Calculated properties

Q: What does MACE-MPA-0 (machine-learned potential) give for WCoP (space group P6̄2m)?
A: The formation energy is -0.4 eV/atom.

Q: What does PBEsol give for K₂Ag₂SeTe (space group P6̄m2)?
A: The lowest optical phonon at the zone centre (negative if imaginary) is 39.86 cm⁻¹.

Q: What does HSEsol give for SrNbNO₂ (space group P4mm) (+1.5% shear deformation between [100] and [001])?
A: The calculated band gap is 2.9 eV.
When unstrained SrNbNO2 (phase not stated) is measured, the band gap is 1.8 eV.

Q: What does HSE06 give for LaSeO₃F (space group P2₁/m)?
A: The calculated band gap is 5.9 eV.

Task: estimate the PBEsol result for RuCoNiAl₃ (space group P4mm) ((110) biaxial strain, ε = +2%) (remark: without LO-TO splitting).
Answer: highest zone-center phonon 370 cm-1

Q: What does PBEsol give for cubic Laves phase TiCo₂?
A: The density of states within about 0.2 eV of the Fermi level is 1.381 states/eV per atom.

Task: estimate the PET-MAD-S 1.6 (machine-learned potential) result for Ti₂VMoC₄ (space group P2/m).
Answer: bulk modulus 251 GPa

Task: estimate the PET-MAD-S 1.6 (machine-learned potential) result for CuO (space group P4₂/mmc) (under uniaxial strain of +1.2% in the [001] direction).
Answer: energy relative to the unstrained cell 1.272 meV/atom and uniaxial stress, positive in tension 3.252 GPa

Q: What does BLYP give for Pd₂Ni (space group I4/mmm) (+3% axial strain along [001] at fixed cross-section)?
A: The density of states within about 0.2 eV of the Fermi level is 1.479 states/eV per atom, the mean Fermi velocity is 2.819 10⁵ m/s, the spin polarisation near the Fermi level is -70.91 % and the largest spin moment on one atom is 0.838 μB.

Task: estimate the HSE06 result for LaIrAu (space group P-6m2).
Answer: calculated band gap 0.0 eV

Task: estimate the WC result for Ba₂ScO₃Cl (space group P4/nmm) (remark: doubtful: it includes the strain energy of another functional's geometry).
Answer: formation energy -3.3 eV/atom

Q: What does PET-OMat-S (machine-learned potential) give for Sc₄HfCu (space group P4/mmm)?
A: The formation energy is 0.0 eV/atom.